According to DFT-HSE06, a 2D sheet of Ga4TeSeS2 (remark: doubtful: it includes the strain energy of another functional's geometry) has a ΔE_mix vs. isostructural 2D Ga2SeS and 2D Ga2TeS of -0.100 meV per atom.